First-principles data

Formula	Space group	Case	Method	Density of states within about 0.4 eV of the Fermi energy [states/eV per atom]
HfN$_{3}$TiZr	Imm2	-	rev-vdW-DF2	0.401
C$_{3}$NTi$_{4}$	Pm-3m	-	PBE	0.242
C15 Al$_{2}$Ca	-	-	r²SCAN	0.440
R8 Ge	-	-	rSCAN	0.102
C$_{2}$INb$_{3}$	P-3m1	W$_{\mathrm{Nb}}$ center (3-fold site), W doping level: 16.7%	LDA	0.508
HfMoN$_{2}$	P-6m2	-	revPBE	0.277
ScRu3C	Pm-3m	Hf substituting for Sc, 12.5% Hf	PBE	0.632
Hf$_{2}$Ni$_{2}$Sn	P4/mbm	-	PBE	0.473